Calculated properties

crystal & space group & system & theory & result \\
\hline
(110)-oriented tetragonal silicon(IV) sulfide surface & - & d$_{slab}$ = 6.0 Å & PBE & average nearest-neighbor distance ⟨d$_{NN}$⟩ 2.058 Å; film thickness t from the outermost nuclear positions 6.013 Å; minimum distance between any two atoms 1.953 Å \\
NbSi$_4$C$_5$ & No. 8 & $\mathrm{B_{C}}$ (next to 4 Si), 1 of 25 replaced & PBEsol & substitution energy E$_{sub}$ 0.96 eV \\